Computed values

LuGaO3 (P63cm) was studied in HSE06, where its calculated direct band gap equals 4.69 eV and its calculated band gap with SOC equals 4.64 eV. InNbO4 (C2/m) was studied in HSE06, where its calculated direct band gap equals 5.38 eV and its calculated band gap with SOC equals 5.05 eV. the (001) Ta4ZnB surface (P4/nbm) was studied in r2SCAN, where its surface energy σ equals 2.6 J/m2. Mn15Ni16Pd (Fm-3m) was studied in r2SCAN, where its bulk modulus equals 157 GPa. Within r2SCAN, BiTaO4 (Pnna) is found to have a D_calc of 9.06 g/cm³, a ΔE vs. competing phases of -32 meV per atom and a cohesive energy Ec of 6.03 eV atom⁻¹. In the lab, BiTaO4 (phase not stated) shows a density of 9.149 g/cm³ (from XRD lattice parameters). Ho3AlC3 (P3m1) was studied in r2SCAN+D4, where its bulk modulus equals 53 GPa. Within r2SCAN+rVV10, the (110) Sn6SiO8 surface (F-43m) (remark: the crystal distorts in a learned potential) is found to have an electron affinity at the semilocal level of 3.08 eV and a semi-local DFT ionization potential (IP) of 4.66 eV. Within r2SCAN, ScCuGe (P-62m) is found to have an average formation energy E_f for a vacancy set of 1.69 eV. the (100) cubic PbTiO3 surface (Pm-3m) was studied in band alignment in G0W0 (on r2SCAN's bands) (remark: about 0.8 eV less on a face of like energy; the crystal distorts in a learned potential), where its ΔEc relative to Si (G₀W₀, lowest-energy surface) equals 1.46 eV. Within r2SCAN, RhCu4 (I4/m) is found to have a G of 57 GPa and an E of 154 GPa. SmTiPt6 (P4/mmm) was studied in r2SCAN (remark: 4f moments left out), where its magnetic moment per atom equals 0.0 μ_B/atom. Within r2SCAN+rVV10, Y3ZrO (Pm-3m) is found to have a magnetic moment per atom of 0.0 μ_B/atom. RhIn3 (P42/mnm) was studied in r2SCAN, where its degree of elongation of the equilibrium particle shape equals 1, its flatness of the equilibrium crystal habit equals 1.061, its largest {hkl} Wulff area fraction equals 55 %, its average surface energy γ_avg of the Wulff particle equals 0.87 J/m2, its formation energy E_f of 5 nm NPs equals -0.240 eV atom⁻¹ and its sphericity of the Wulff shape equals 0.95. Within r2SCAN0, Sr2Zr7O16 (R-3) (remark: without LO-TO splitting) is found to have a top zone-centre optical mode of 802 cm-1. Within r2SCAN, the (112) Nb5Si3 surface (I4/mcm) is found to have a surface energy σ of 2.4 J/m2. Within rev-vdW-DF2, NbSeS (R3m) is found to have a heat of formation of -1.0 eV atom⁻¹. CeTe2I2 (C2/m) was studied in r2SCAN+rVV10, where its D_calc equals 5.36 g/cm³, its ΔE vs. competing phases equals 101 meV per atom and its cohesive energy Ec equals 3.55 eV atom⁻¹. A neutral Te vacancy in K2Cu2SnTe4 (Fmm2) (Te-rich) was studied in r2SCAN+rVV10, where its formation energy equals 1.4 eV. Within r2SCAN, TaV2C2 (R-3m) is found to have a heat of formation of -0.6 eV atom⁻¹. Within r2SCAN, the (001) SrPd2Al9 surface (I41/amd) is found to have a surface energy σ of 0.8 J/m2. Within r2SCAN, Cu3TiS4 (P-43m) is found to have a D_calc of 3.77 g/cm³, a ΔE vs. competing phases of 20 meV per atom, a cohesive energy Ec of 4.27 eV atom⁻¹ and an electronic DOS g(EF) of 0.88 per eV per atom. Within r2SCAN, Sc3Co7B2 (R-3m) is found to have a G of 69 GPa and an E of 182 GPa. LiGd (P4/nmm) was studied in r2SCAN, where its average formation energy E_f for a vacancy set equals 1.05 eV. Within r2SCAN, ScGaO3 (R3c) is found to have a magnetic moment per atom of 0.0 μ_B/atom. CoSbSe (P213) was studied in HSE06, where its calculated E_gap equals 1.2 eV. Within r2SCAN, the (010) surface plane of Cs2(NO2)(NO3) (Ima2) is found to have a surface energy σ of 0.1 J/m2. Within r2SCAN, spinel Lu2MgSe4 is found to have a bulk modulus of 59 GPa. MgHg2CdS4 (I-42m) was studied in HSEsol, where its calculated E_gap equals 1.6 eV. the (010) Ti4TaMo surface (C2/m) (slab: large) was studied in RPBE, where its oxygen adsorption energy calculated with the RPBE functional equals -3.098 eV. Within r2SCAN, the (111) Zr2Cu2Si3 surface (P4/nmm) is found to have a surface energy σ of 1.9 J/m2. Within G0W0 from HSE06, antiperovskite Ca3SnO (start: HSE06) is found to have a minimum direct energy gap Eg from HSE06-based G₀W₀ of 0.68 eV and an Eg^dir − Eg (HSE06+G0W0) of 0.00 eV. WRh4Zn3 (P4/mmm) was studied in r2SCAN, where its bulk modulus equals 222 GPa.